Ti + Cl⁺ dissociation channel of gas-phase TiCl⁺
functional: ωB97M-V//ωB97X-D3(BJ)
remark: not checked against measurements; a ground state's spin is unsure
ΔE_diss(0 K): 10.40 eV